Computed values

GFN1-xTB (tight binding) predicts that ordered InP₀.₇₅Sb₀.₂₅ [Amm2] has an average volume per atom of 28.2 Å³ per atom.

HSE06 predicts that TiNb₂ [P6₃/mmc] has an average volume per atom of 17.8 Å³ per atom.